Calculated properties

1. Ca<sub>9</sub>SnGe<sub>2</sub>O<sub>3</sub> (P-3m1): SevenNet-l3i5 (machine-learned potential) Hill-averaged shear modulus G<sub>H</sub> 34.68 GPa, modulus of elasticity (Hill average) 87.49 GPa, frequency of the highest optical mode at Γ in the computed cell 318.0 cm^-1, mixing energy relative to Ca<sub>3</sub>SnO and Ca<sub>3</sub>GeO in the Pm-3m structure 0.583 meV per atom
2. LiBaH<sub>3</sub> (barium lithium hydride) (Pm-3m), neutral H vacancy, 40 atoms/cell: PBEsol average outward relaxation of the first-neighbor shell around the defect 0.059 Å, largest displacement magnitude among host-lattice atoms 0.059 Å
3. CoNiSi4 (C2/m), (100) surface, 12.3 Å film: PBEsol N(E) within ~0.2 eV of E<sub>F</sub> 0.258 states/eV per atom
4. Cu<sub>3</sub>AgI<sub>4</sub> (P-43m): GFN1-xTB (tight binding) B<sub>0</sub> 50 GPa
5. Na3Bi, (10-10) film, about 9 Å thick, with Li for the outermost Na: PBEsol+D3(BJ) ionization potential 3.42 eV
6. GaAl<sub>5</sub>AsP<sub>5</sub> (Pmm2): PET-OMat-S (machine-learned potential) B<sub>0</sub> 79 GPa
7. ordered W<sub>0.5</sub>Mo<sub>0.5</sub>Te<sub>2</sub> (P2<sub>1</sub>/m): PBE+D3(BJ) mean atomic volume 24.3 Å³ per atom
8. K<sub>4</sub>Na<sub>4</sub>AsPCl<sub>2</sub> (Pm): PBEsol (remark: doubtful: the gap is so narrow that the bands may be crossed or inverted) theoretical E<sub>gap</sub> 0.02 eV